Computed values

AlGaInP3 (P3m1), -1% biaxial strain in the (10-10) plane
functional: GFN1-xTB (tight binding)
volume: 22.8 Å³/atom

Cd2EuAs2 (P-3m1)
functional: LDA (VWN)
remark: doubtful
density of states within about 0.2 eV of the Fermi level: 0.195 states/eV per atom
spin polarisation near the Fermi level: 81.99 %

GaSc3N4 (P4/mmm)
functional: DFT (r2SCAN)
bulk modulus: 210 GPa

NbTiCN (R3m), +1.12% shear strain between [1-100] and [0001]
functional: LAK
density of states within about 0.2 eV of the Fermi level: 0.338 states/eV per atom

TaZrN2 (P-3m1)
functional: DFT (PBE)
elastic constant C13: 140.5 GPa
elastic constant C33: 604.2 GPa
elastic constant C44: 167.3 GPa
Poisson's ratio (Hill average): 0.225
longitudinal speed of sound in a polycrystal: 6.882 km/s
transverse speed of sound in a polycrystal: 4.101 km/s

Ni3CoSi8 (Pmmm), -1% biaxial strain in the (001) plane
functional: PET-OMAD-S (machine-learned potential)
volume: 12.7 Å³/atom

AsNbO4 (P-1)
functional: DFT (PBEsol)
formation energy: -2.08 eV/atom

AlGaN2 (P3m1)
functional: GW (G0W0@LDA)
calculated smallest direct gap: 4.360 eV

TiZrGe2 (Amm2)
functional: DFT (PBE)
longest distance from Ge to its first shell of neighbours: 3.262 Å

rock-salt SnTe (Fm-3m), +2.25% biaxial strain in the (0001) plane, other dimensions held
functional: PET-OMat-S (machine-learned potential)
energy relative to the unstrained cell: 5.867 meV/atom
mean in-plane stress, positive in tension: 1.403 GPa

alpha-AlLiO2
functional: SevenNet-0 (machine-learned potential)
formation energy: -2.76 eV/atom
observed: AlLiO2 (γ, P41212): formation enthalpy -1188.7 kJ/mol (298.15 K, solution calorimetry)

Zn2PdTi (Fm-3m)
functional: DFT (PBE)
formation energy: -0.36 eV/atom

Si3Sn (P-4m2), -0.8% biaxial strain in the (001) plane
functional: DFT (LDA)
remark: without LO-TO splitting
highest zone-center phonon: 465 cm-1

Co2MgO4 (Pmmn), -1.2% biaxial strain in the (100) plane
functional: DFT (r2SCAN)
volume: 9.3 Å³/atom

ScTaO4 (P-1)
functional: SevenNet-l3i5 (machine-learned potential)
bulk modulus: 169 GPa

MnRh (Pm-3m)
functional: DFT (PBE)
bulk modulus: 186 GPa